DFT results

We ran HSE on AlGa₃SiO₈ in Cm, monoclinic (remark: doubtful: it includes the strain energy of another functional's geometry) and found that its mixing energy relative to Al₄SiO₈ and Ga₄SiO₈ in the C2/m structure is -2.051 meV/atom. When Al₂Ga₂SiO₈ in C2/m, monoclinic is calculated with r2SCAN+D3(BJ)-ATM (remark: doubtful: it includes the strain energy of another functional's geometry), the mixing energy relative to Al₄SiO₈ and Ga₄SiO₈ in the C2/m structure is -9.613 meV/atom.